Simulation summary

The Te<sub>Si</sub>-Se<sub>Si</sub> complex in diamond cubic elemental silicon [Fd-3m] (charge +1, spin 1/2, about C3v symmetry, nucleus: Se with 3 Si at 2.41 to 2.42 Å, part of the defect, 2.41 Å from the atom with the most spin) was studied in HSE06 (remark: probably depends on the cell's size; sensitive to the k-mesh; the isotropic part lacks core polarization; in a test radical the isotropic part was over 25% off the all-electron value), where its smallest-magnitude principal value of the ⁷⁷Se hyperfine tensor equals 860 MHz, its principal Se-77 HFCC of intermediate magnitude equals 860 MHz and its principal ⁷⁷Se hyperfine coupling constant (largest in magnitude) equals 911 MHz.